DFT results

silanol-terminated SiO₂ (α-cristobalite, (101) face) with 4.9 single ≡Si–OH sites per nm², Cl atom (bonded to W; one of 3 alike) of intact adsorbed WCl5, adsorbate coverage of 0.61 per nm² | r2SCAN+rVV10 | bonded Cl–W distance 2.29 angstrom | height z (z = 0 at the top heavy atom of the adsorbate-free surface) 1.2 angstrom